r2SCAN run on Nb5P4 (space group I4/m) finished: formation energy per atom = -0.9 eV/atom
r2SCAN run on CuGaSe2, doped with 10^16 cm⁻³ Zn, grown at 950 °C with anion share 1 and copper share 1 and 10^−2 bar of hydrogen, annealed at 400 °C finished: acceptor ionisation energy = 0.0408 eV
HSE06 run on ZnBa2O2Cl2 (space group I4/mmm) finished: computed VBM–CBM gap = 3.1 eV
r2SCAN+D4 run on 1T-PtSe2 (space group P-3m1) finished: D_calc = 9.06 g/cm³, energy relative to the most stable decomposition products = -108 meV atom⁻¹; vs experimental value: density = 9.53 g/cm³
r2SCAN run on Zr2Hf(1 1 1) surface (space group Cmcm) finished: specific surface energy = 2.0 J/m2
r2SCAN run on Si: silicon with 2 C and 1 Ni added, and 1 Si removed, structure e38c87 finished: ΔE vs. initial structure = -0.48 eV
HSE06 run on PbSn2O6 (space group P42/mnm) finished: computed minimum direct band gap = 1.77 eV
r2SCAN run on CuThSb2(1 1 2) surface (space group P4/nmm) (remark: on (112), nearest to Cu and Th) finished: dissociation barrier of adsorbed NH3 (r2SCAN) = 0.89 eV, transition-state energy ETS for dissociative adsorption of NH3 (r²SCAN) = -0.35 eV, energy of dissociatively adsorbed NH3 with adjacent fragments, using the r²SCAN functional = -1.65 eV
PBE run on γ′-AlNi3 finished: magnetization M = 0.2 μ_B/atom; vs experimental value: saturation moment per atom = 0.0575 μB (L12)
r2SCAN run on PaTh2KAs4 (space group R-3m) finished: mean atomic volume = 29 Å^3/atom
r2SCAN run on Be12Hf5Ba2 (space group R-3m) finished: D_calc = 6.73 g/cm³, energy relative to the most stable decomposition products = 118 meV atom⁻¹, cohesive energy = 4.36 eV/atom, total DOS at the Fermi energy = 0.58 per eV per atom
r2SCAN+rVV10 run on BeBaS2(1 1 0) surface (space group P21/c) finished: specific surface energy = 0.6 J/m2